First-principles data

[optB88-vdW//rev-vdW-DF2] iodine adatom layer on the RuAl(110) surface exposing both aluminum and ruthenium, 1.01 nm² of surface per periodic cell (remark: not checked against measurements): average formation energy per adsorbate with respect to I2 gas, 1.0 adsorbates/nm² = -2.10 eV, average formation energy per adsorbate with respect to I2 gas, 2.0 adsorbates/nm² = -2.18 eV, average formation energy per adsorbate with respect to I2 gas, 3.0 adsorbates/nm² = -2.15 eV, average formation energy per adsorbate with respect to I2 gas, 3.9 adsorbates/nm² = -2.15 eV, average formation energy per adsorbate with respect to I2 gas, 4.9 adsorbates/nm² = -2.03 eV, average formation energy per adsorbate with respect to I2 gas, 5.9 adsorbates/nm² = -1.94 eV
[RPBE//rev-vdW-DF2] acetylacetonate adsorbates on iridium (100), 1.19 nm² cell, acac: acetylacetonate (remark: not checked against measurements): average formation energy per adsorbate at a coverage of 0.8 nm⁻², relative to gas-phase CH₄, H₂O and H₂ = 6.08 eV, average formation energy per adsorbate at a coverage of 1.7 nm⁻², relative to gas-phase CH₄, H₂O and H₂ = 6.04 eV, average formation energy per adsorbate at a coverage of 2.5 nm⁻², relative to gas-phase CH₄, H₂O and H₂ = 6.59 eV, average formation energy per adsorbate at a coverage of 3.4 nm⁻², relative to gas-phase CH₄, H₂O and H₂ = 6.97 eV, average formation energy per adsorbate at a coverage of 5.0 nm⁻², relative to gas-phase CH₄, H₂O and H₂ = 7.69 eV
[RPBE//rev-vdW-DF2] phosphorus adatom layer on the aluminum-terminated Ni₂Al₃(101̄1) surface, 1.21 nm² of surface per periodic cell (remark: not checked against measurements): integral formation energy per adsorbate at 10.8 nm⁻², PH₃(g)/H₂(g) references = -0.46 eV, integral formation energy per adsorbate at 12.4 nm⁻², PH₃(g)/H₂(g) references = -0.33 eV, integral formation energy per adsorbate at 13.2 nm⁻², PH₃(g)/H₂(g) references = -0.28 eV
[RPBE//rev-vdW-DF2] Al-terminated D023-ZrAl₃(110) covered by a CH₃C adlayer, 1.47 nm² of surface per periodic cell (remark: not checked against measurements): integral formation energy per adsorbate at 0.7 nm⁻², CH₄(g)/H₂(g) references = 2.58 eV, integral formation energy per adsorbate at 2.7 nm⁻², CH₄(g)/H₂(g) references = 2.74 eV, integral formation energy per adsorbate at 4.1 nm⁻², CH₄(g)/H₂(g) references = 2.76 eV, integral formation energy per adsorbate at 5.4 nm⁻², CH₄(g)/H₂(g) references = 2.87 eV, integral formation energy per adsorbate at 6.8 nm⁻², CH₄(g)/H₂(g) references = 3.02 eV